compound, system, functional, remark, result
amorphous SiO₂ surface at a coverage of 4.1 OH per nm², "C atom (in a molecule with no bond to the surface; bonded to 2 H, O and C) of intact adsorbed SiMe3(OEt), areal coverage of 0.69 per square nanometer", r2SCAN+rVV10, "one small patch, and a learned potential made the glass; the surface is metastable, as it has a lower form", shortest bond length C-H 1.09 Å; longest bond length C-H 1.10 Å; bond length C-O 1.44 Å; bond length C-C 1.51 Å; height above the adsorbate-free surface's top heavy atom 1.5 Å
amorphous InGaZnO4 (cooled at 270 K/ps), "O atom (bonded to 3 In; 3.34 Å from the defect) at an O vacancy (charge 0; the missing O was bonded to 3 In and 1 Ga; nearest metals In at 1.5 Å, In at 2.1 Å, In at 2.4 Å, Ga at 2.8 Å and In at 3.7 Å)", r2SCAN meta-GGA, such values missed their lab check; a learned potential made the glass, quadrupole coupling C_Q of ¹⁷O 4.40 MHz; field-gradient asymmetry η 0.36